Hf2VNb3N6 (P3m1)
functional: MACE-MPA-0 (machine-learned potential)
K0: 264 GPa